ScInY2N4 in Cm was studied in GGA-PBEsol, where its directional harmonic mean hole mass ⟨1/mh*⟩⁻¹ equals 0.598 m0, its VRH shear modulus G equals 103.3 GPa, its isotropic Young's modulus in the Voigt–Reuss–Hill (VRH) scheme equals 259.0 GPa, its Poisson's ratio (Voigt–Reuss–Hill average) equals 0.253 and its polycrystalline P-wave velocity equals 7.084 km/s.
Within MGGAC, SrAgTeCl in P4/nmm, tetragonal is found to have a directional harmonic mean hole mass ⟨1/mh*⟩⁻¹ of 0.686 m0.
BaPb2O3 in C2/c, monoclinic was studied in AM05, where its directional harmonic mean hole mass ⟨1/mh*⟩⁻¹ equals 0.680 m0.
RbTaSI2Cl2 in C2, monoclinic was studied in r2SCAN meta-GGA (remark: doubtful), where its directional harmonic mean hole mass ⟨1/mh*⟩⁻¹ equals 2.097 m0.
Mg6ZrO8 in Fm-3m, cubic was studied in GGA-PBEsol (remark: doubtful), where its directional harmonic mean hole mass ⟨1/mh*⟩⁻¹ equals 1.992 m0.
Within GGA-PBEsol, Cd6S3Se2Te in P-4m2, tetragonal (remark: doubtful) is found to have a directional harmonic mean hole mass ⟨1/mh*⟩⁻¹ of 0.200 m0.
SrSn5Te6 in C2/m, monoclinic was studied in GGA-PBEsol, where its directional harmonic mean hole mass ⟨1/mh*⟩⁻¹ equals 0.094 m0, its VRH shear modulus G equals 25.29 GPa, its isotropic Young's modulus in the Voigt–Reuss–Hill (VRH) scheme equals 63.76 GPa, its Poisson's ratio (Voigt–Reuss–Hill average) equals 0.261 and its polycrystalline P-wave velocity equals 3.542 km/s.
Sr2CdP2 in Cmc21 was studied in MS0, where its directional harmonic mean hole mass ⟨1/mh*⟩⁻¹ equals 0.402 m0.